[DFT-r2SCAN] ReF4 (I4/mmm): density = 7.07 g/cm³, energy above competing phases = 49 meV/atom, cohesive energy = 4.36 eV/atom [experimental value: ReF4 (phase not stated): density = 7.49 g/cm³]
[r²SCAN+U] CoF6PdRb2 (Fm-3m): density = 5.01 g/cm³